DFT results

a-InGaZnO4 (cooling rate 270 K/ps), O atom (bonded to 1 In, 2 Ga and 1 Zn; 2.90 Å from the defect) at an O vacancy (charge 0; the missing O was bonded to 2 In and 1 Ga; nearest metals Ga at 1.7 Å, In at 2.0 Å, In at 2.5 Å, Zn at 2.9 Å and In at 3.0 Å); HSE06 on r2SCAN geometries (remark: such values missed their lab check; a learned potential made the glass); ¹⁷O quadrupole coupling C_Q (eQV_zz/h): 2.95 MHz